DFT results

At the r²SCAN+rVV10 level, the band of the rock of CH3 bonded to Si (mixed with the antisymmetric Si-C stretch of CH3 bonded to Si; the 3rd highest in wavenumber of 3 such; 3 modes per cell) at the reacting site after the step O-H* + SiMe3(NMe2) → O-SiMe3* + HNMe2 on OH/H-terminated Si(100)-(2×1) (one of each per dimer, all OH on the same side of the dimer row) (computational cell 1.2 nm² in area) (remark: the product may have lower forms) shows an intensity-weighted ⟨ν̃_harm⟩ of 683 cm^-1 and a harmonic vibrational frequency upon H-to-D isotopic substitution of 542 cm^-1.
According to DFT-r2SCAN, a Zn atom (bonded to 4 O; 3.81 Å from the defect) at interstitial H (charge -1; as H on metal; nearest metals Zn at 1.6 Å, In at 2.5 Å, Zn at 2.7 Å, Zn at 3.0 Å and In at 3.1 Å) in low-density amorphous InGaZnO4 (4.75 g/cm³) (remark: such values missed their lab check; a learned potential made the glass; usually not the lowest form at this charge; includes a lasting rearrangement of the glass) has a ⁶⁷Zn NMR quadrupolar coupling parameter C_Q of -17.6 MHz and an electric-field-gradient (EFG) asymmetry η of 0.89.
At the RPBE//r²SCAN+rVV10 level, the reaction Cl* + H* → HCl(g) (recombinative desorption) at two bonded surface atoms (Si-Cl and C-H) on otherwise H-terminated 4H-SiC(11-20) (slab model with a 1.07 nm² lateral cell) (remark: r2SCAN+rVV10 missed its lab check on barriers; no saddle was found) shows an Ea of 3.26 eV.
At the CCSD(T)//PBE0-D3(BJ) level, the gas-phase reaction W(CO)5(NMe3) → W(CO)4(NMe3) + CO shows a bond dissociation enthalpy (BDE) at 298 K of 160.8 kJ mol⁻¹.
At the r²SCAN with HSE06 band edges level, Co(Sn) in rutile O2Sn in No. 136 (under the most favourable growth conditions for the dopant, Δμ_Co = -1.77 eV and Δμ_Sn = -3.41 eV relative to the elemental phases) (remark: not checked against measurements) shows an E_form at the VBM (q = +1) of 1.02 eV, an E_form at the VBM (q = 0) of 1.84 eV, an E_form at the VBM (q = -1) of 3.85 eV, an E_form at the VBM (q = -2) of 7.05 eV and a formation energy (EF = Eg/2) of 1.84 eV.
At the rev-vdW-DF2 level, the reaction BO* → B* + O* on Si-terminated NiSi2(111) shows a length of the breaking B-O bond in the transition state of 3.59 angstrom, a ν_imag of the transition state (magnitude, slab frozen) of 85 cm^-1, a net Bader charge on the adsorbate in the activated complex of -2.39 e and a ZPVE correction to the forward barrier height of -0.03 eV.
According to ωB97M-V//r²SCAN+rVV10, SiMe3(NMe2) adsorbed on AlN(0001), with NH2 on three in four of the top Al atoms and NH3 on the rest (non-dissociative adsorption, θ = 1.00 nm⁻²) (remark: not checked against measurements; the slab has an unscreened polarization field) has a ΔE_ads (negative means binding) of -0.68 eV.
At the r²SCAN+rVV10 level, polar orthorhombic (Pca21) HfO2 with Ba on 3.12% of the cation sites and compensating vacancies on 1.56% of the O sites (clamped to the polar phase's (001) plane at +3% biaxial strain, in its own lowest orientation, one quasi-random Hf31BaO63 cell) shows a volume per cation of 34.57 Å^3 and an in-plane film stress, averaged over the two in-plane directions (tensile > 0) of 7.6 GPa.